compound & symmetry & method & result \\
\hline
IrRuCaC$_{2}$ & I-4m2, tetragonal & DFT-r2SCAN & density of states at the Fermi level with spin-orbit coupling 0.39 per eV per atom; cohesive energy per atom with spin-orbit coupling (SOC) 5.82 eV/atom \\
Rh$_{4}$GeSb$_{3}$ & Pm, monoclinic & DFT-r2SCAN & density of states at the Fermi level with spin-orbit coupling 0.38 per eV per atom \\
Ir$_{3}$MnCa$_{2}$Ge$_{4}$ & P-4m2, tetragonal & DFT-r2SCAN & density of states at the Fermi level with spin-orbit coupling 0.52 per eV per atom \\
Ta$_{2}$CrSr$_{3}$O$_{9}$ & P-3m1, trigonal & r2SCAN+U & density of states at the Fermi level with spin-orbit coupling 0.13 per eV per atom \\
PaK$_{2}$TeO$_{6}$ & P4mm, tetragonal & DFT-r2SCAN & density of states at the Fermi level with spin-orbit coupling 0.15 per eV per atom \\
PbTlCs & Cm, monoclinic & DFT-r2SCAN & density of states at the Fermi level with spin-orbit coupling 0.41 per eV per atom \\
TaLaN$_{2}$ & R-3m, rhombohedral & DFT-r2SCAN & density of states at the Fermi level with spin-orbit coupling 0.36 per eV per atom; cohesive energy per atom with spin-orbit coupling (SOC) 6.63 eV/atom \\
HfScN$_{2}$ & P6$_{3}$/mmc, hexagonal & DFT-r2SCAN & density of states at the Fermi level with spin-orbit coupling 0.27 per eV per atom; cohesive energy per atom with spin-orbit coupling (SOC) 6.93 eV/atom \\